Computed values

| Crystal | Case | Theory | Remark | Energy barrier from the adsorbed reactants to the transition state [eV] | TS energy relative to isolated reactants [eV] | ΔE‡_rev [eV] | Largest energy rise from any state to a later one on the reaction profile (overall barrier) [eV] |
|---|---|---|---|---|---|---|---|
| fluorine-covered α-cristobalite SiO2(101) at 4.9 F atoms/nm² | etch step (*O)2SiF2 + HF(g) → (*O)SiF3 + *OH (HF breaking the Si-O back bond; once the site has reacted with 1 HF), 1.63 nm² supercell | rev-vdW-DF2//r2SCAN+rVV10 | r2SCAN+rVV10 missed its lab check on barriers | 1.01 | 0.82 | 1.00 | 1.01 |